With r2SCAN+rVV10 shifted to the HSE06 gap, we obtain for PaRbAs₂ (R3̄m, no. 166) a refractive index at long wavelengths of 3.02, an electronic permittivity of 9.13, a refractive index at 589 nm of 4.72, a birefringence at long wavelengths of 0.684, a birefringence at 589 nm of 2.205 and an onset of direct absorption at 1 per μm of 2.00 eV.
With r2SCAN shifted to the HSE06 gap, we obtain for CdCu₂SiTe₂S₂ (C2, no. 5) a refractive index at long wavelengths of 2.83, an electronic permittivity of 8.00, a refractive index at 589 nm of 3.21, a birefringence at long wavelengths of 0.113, a birefringence at 589 nm of 0.115 and an onset of direct absorption at 1 per μm of 1.75 eV.
With r2SCAN+rVV10 shifted to the HSE06 gap, we obtain for Pu₂LaRb₃S₆ (C2/m, no. 12) a refractive index at long wavelengths of 2.11, an electronic permittivity of 4.44, a refractive index at 589 nm of 2.21, a birefringence at long wavelengths of 0.173, a birefringence at 589 nm of 0.241 and an onset of direct absorption at 1 per μm of 2.69 eV.
Calculations on HgSrNa₂Br₆ (R3, no. 146) with r2SCAN+rVV10 shifted to the HSE06 gap yield a refractive index at long wavelengths of 1.86, an electronic permittivity of 3.44, a refractive index at 589 nm of 1.92, a birefringence at long wavelengths of 0.010, a birefringence at 589 nm of 0.010 and a Abbe number of 18.
Calculations on C₂₈H₃₀MnN₄O₈ (P1̄, no. 2) with r2SCAN+rVV10 shifted to the HSE06 gap yield a refractive index at long wavelengths of 1.71, an electronic permittivity of 2.92, a refractive index at 589 nm of 1.74, a birefringence at long wavelengths of 0.310, a birefringence at 589 nm of 0.340 and a Abbe number of 28.
Calculations on Al₂CuAgTe₄ (I4̄2m, no. 121) with r2SCAN+rVV10 shifted to the HSE06 gap yield a refractive index at long wavelengths of 2.80, an electronic permittivity of 7.82, a refractive index at 589 nm of 3.16, a birefringence at long wavelengths of 0.066, a birefringence at 589 nm of 0.169 and an onset of direct absorption at 1 per μm of 1.63 eV.
With r2SCAN+rVV10 shifted to the HSE06 gap, we obtain for Sr₂P₃ (P2₁/c, no. 14) a refractive index at long wavelengths of 3.03, an electronic permittivity of 9.21, a refractive index at 589 nm of 3.84, a birefringence at long wavelengths of 0.234, a birefringence at 589 nm of 0.709 and an onset of direct absorption at 1 per μm of 1.82 eV.
With r2SCAN shifted to the HSE06 gap, we obtain for SrS3O9 (P21) a refractive index at long wavelengths of 1.62, an electronic permittivity of 2.63, a refractive index at 589 nm of 1.64, a birefringence at long wavelengths of 0.052, a birefringence at 589 nm of 0.055 and a Abbe number of 46.